First-principles data

According to r2SCAN with spin-orbit coupling, CoGeTe [Pbca, orthorhombic] (temperature: 600, doping: 21) has a conductivity mass for n-type doping of 10²¹ cm⁻³ at 600 K of 1.08 m0, a maximum n-type power factor at 600 K (τ = 10 fs) of 16.4 μW/(cm K²), a maximum n-type power factor along the best axis at 600 K (τ = 10 fs) of 25.7 μW/(cm K²), a hole conductivity effective mass at p = 10²¹ cm⁻³ and 600 K of 1.53 m0, a maximum p-type power factor at 600 K (τ = 10 fs) of 20.1 μW/(cm K²) and a maximum p-type power factor along the best axis at 600 K (τ = 10 fs) of 28.5 μW/(cm K²).